DFT results

formula  space group  theory  remark  formation energy [eV/atom]
FeRu<sub>2</sub>Al  No. 166  PET-OMat-S (machine-learned potential)  -  -0.30
Fe<sub>2</sub>RuZn<sub>3</sub>  No. 123  AM05  doubtful: it includes the strain energy of another functional's geometry  0.09